| compound | space group | case | method | result | experiment |
|---|---|---|---|---|---|
| CdCl2 | - | sheet, -1% biaxial strain in its plane | PBEsol | IP 7.9 eV | - |
| tetragonal perovskite monostrontium ruthenate | I4/mcm | +1.5% strain applied along the [100] axis | PW91 | net magnetization 0.4 μ_B/atom | unstrained SrRuO3 (perovskite): saturation moment per atom 0.32 μB (approximate, ground state) |